Q: What does r2SCAN+rVV10 give for FeCo (110) grown on InSe (0001) (P-6m2)?
A: The smallest cross-interface atomic separation is 2.33 Å and the interfacial dipole energy is -0.12 eV.

Q: What does r2SCAN+rVV10 give for NbGa3 (001) grown on tetragonal PbTiO3 (210)?
A: The smallest cross-interface atomic separation is 2.02 Å and the interfacial dipole energy is 0.53 eV.

Q: What does r2SCAN+rVV10 give for Ta2N (10-10) grown on Fe2O3 (01-12)?
A: The smallest cross-interface atomic separation is 1.96 Å and the interfacial dipole energy is -0.34 eV.

Task: estimate the r2SCAN+rVV10 result for YPt3 (110) grown on AlInN2 (100) [wurtzite (11-20)].
Answer: smallest cross-interface atomic separation 2.04 Å and interfacial dipole energy 0.03 eV

Q: What does r2SCAN+rVV10 give for P63/mmc Tc(10-10) on Pca21 CoAsS(010)?
A: The smallest cross-interface atomic separation is 2.34 Å and the interfacial dipole energy is -0.42 eV.

Q: What does r2SCAN+rVV10 give for Pnma CoB(110) on P61 In2Se3(10-10)?
A: The smallest cross-interface atomic separation is 1.94 Å and the interfacial dipole energy is 0.42 eV.

Q: What does r2SCAN+rVV10 give for P63/mcm Sc5Si3(10-10) on Pm-3m SrTiO3(100)?
A: The smallest cross-interface atomic separation is 2.02 Å and the interfacial dipole energy is -0.75 eV.

Q: What does r2SCAN+rVV10 give for YSe (100) grown on RbSmSe2 (10-11)?
A: The smallest cross-interface atomic separation is 2.89 Å and the interfacial dipole energy is 0.43 eV.

Q: What does r2SCAN+rVV10 give for Fm-3m NbN(100) on I-42d CuAlTe2(001)?
A: The smallest cross-interface atomic separation is 3.00 Å and the interfacial dipole energy is -1.65 eV.

Task: estimate the r2SCAN+rVV10 result for MoSi2 (001) grown on XeIF7 (001).
Answer: smallest cross-interface atomic separation 1.60 Å and interfacial dipole energy -2.59 eV

Task: estimate the r2SCAN+rVV10 result for Co2Si (001) grown on As2Se3 (010).
Answer: smallest cross-interface atomic separation 2.16 Å and interfacial dipole energy -0.18 eV

Task: estimate the r2SCAN+rVV10 result for ErSb (100) grown on YPtSb (100).
Answer: smallest cross-interface atomic separation 2.74 Å and interfacial dipole energy 0.16 eV